DFT results

Formula  Theory  Hf-C bond length in the transition state (breaking bond) [Å]  TS imaginary mode frequency with a frozen slab (absolute value) [cm-1]  net QTAIM charge on the adsorbate in the transition state [e]  Change in forward activation energy on including zero-point energy [eV]
reaction Hf(MeCp)(CH3)* → Hf(MeCp)* + CH3* on Hf/N-terminated HfN(100)  rev-vdW-DF2  3.88  95  -0.34  0.02